* a free-standing (001) film of 8 cation layers cut from polar orthorhombic (Pca21) ZrO2, polar axis c, with 2 × (O replaced by 2 F) on each face per 27 Å² cell, faces named by its polarization as cut: r2SCAN+rVV10 (remark: not checked against measurements; the film left that phase as it relaxed, and what it became depends on the search) mean cation Bader charge in cation layer 7 (counted from the polarization's positive face) 2.68 e, mean cation Bader charge in cation layer 8 (counted from the polarization's positive face) 2.78 e